DFT results

Ag₂Li (space group P3̄m1), (0001)-oriented surface, 6.8 Å film by PBE → electronic DOS in a window of about ±0.2 eV centered on the Fermi energy 0.319 states/eV per atom
CoB (cobalt monoboride), (010)-oriented film, about 11 Å thick, with P for the outermost B by RPBE → electronic DOS in a window of about ±0.2 eV centered on the Fermi energy 0.748 states/eV per atom